Computed values

When SiH3(NiPr2) on fluorinated rutile SnO2(110) (4.7 terminal F and 4.7 bridging F per nm²) (coverage 0.78 per nm², reacted: its Si on 2 F, rearranged, and in the adsorbate 1 Si-H bond opened and 1 N-H bond formed) is calculated with RPBE-D3//r2SCAN+rVV10 (remark: not checked against measurements; electrons probably enter the slab's conduction band, so it's sensitive to the cell and method; depends on the slab's thickness; other products may be lower), the reactive adsorption energy from the gas (negative if exothermic) is -3.49 eV.